Simulation summary

CdP₁₅ in P-1, no. 2 was studied in r2SCAN+rVV10, where its formation energy equals 0.02 eV per atom.
Y₆Co₂Ga in Immm, no. 71 was studied in r2SCAN, where its formation energy equals -0.22 eV per atom.
silver bismuth telluride in Pnma, no. 62 was studied in r2SCAN+rVV10, where its formation energy equals -0.14 eV per atom.
Within r2SCAN, YPt₆Ga₄ in P-6m2, no. 187 is found to have a formation energy of -0.86 eV per atom.
TlMnH₂Cl₈ in C2/m, no. 12 was studied in r2SCAN+U+rVV10, where its formation energy equals -0.86 eV per atom.
Pa₂OsSi₂ in Immm, no. 71 was studied in r2SCAN, where its formation energy equals -0.66 eV per atom.
Within r2SCAN, Ba₂NbWN₅ in Cmc2₁, no. 36 is found to have a formation energy of -1.03 eV per atom.
Fe₂Ni₅Pd₂ in C2/m, no. 12 was studied in r2SCAN, where its formation energy equals -0.06 eV per atom.
Within r2SCAN, barium zinc oxysulfide in Pca2₁, no. 29 is found to have a formation energy of -1.96 eV per atom.
Pt₅CuZn₆ in P2/m, no. 10 was studied in r2SCAN, where its formation energy equals -0.56 eV per atom.
Within r2SCAN, TaNb₂Co₉ in R-3m, no. 166 is found to have a formation energy of -0.04 eV per atom.
Within r2SCAN+rVV10, C20H24Cl4N2O4Pd in P-1 is found to have a formation energy of -0.34 eV per atom.
FrCuThTe₃ in Cmcm, no. 63 was studied in r2SCAN+rVV10, where its formation energy equals -1.16 eV per atom.
AuRuF₆ in C2/m, no. 12 was studied in r2SCAN+rVV10, where its formation energy equals -1.60 eV per atom.
MnFeB₂ in P2₁/m, no. 11 was studied in r2SCAN, where its formation energy equals -0.36 eV per atom.
Ba₄Pd in C2/c, no. 15 was studied in r2SCAN+rVV10, where its formation energy equals -0.26 eV per atom.
Within r2SCAN, Ta12Sn3Bi in Pmmm is found to have a formation energy of -0.02 eV per atom.
NiSc₆Br₁₀ in P-1, no. 2 was studied in r2SCAN+rVV10, where its formation energy equals -1.68 eV per atom.
Ho₄Ni₁₁In₂₀ in C2/m, no. 12 was studied in r2SCAN, where its formation energy equals -0.35 eV per atom.
Within r2SCAN, Sc4Ru2RhIn in R-3m is found to have a formation energy of -0.69 eV per atom.
Within r2SCAN, Sr₂RuInN in P4/mmm, no. 123 is found to have a formation energy of -0.47 eV per atom.
NiRh₁₂Ir₃ in P4/mmm, no. 123 was studied in r2SCAN, where its formation energy equals 0.00 eV per atom.
Within r2SCAN+rVV10, C7H5NO5Pb in P21/c is found to have a formation energy of -0.63 eV per atom.
BaAu₁₀Bi in Pmmm, no. 47 was studied in r2SCAN, where its formation energy equals -0.22 eV per atom.